Simulation summary

We ran RPBE on Au diffusion along the coincidence interface of Cu(111) with Si-terminated 3C-SiC(111) (matched at 13:9 surface cells, rotated by 13.9°, SiC strained by -1.4% and -1.4%) (remark: the same calculation in r2SCAN missed its lab check; an idealized interface) and found that its activation energy for migration of the Au–vacancy pair on Cu sites along [-101] is 0.75 eV and its activation energy for migration of the Au–vacancy pair on Cu sites along [1-21] is 0.75 eV.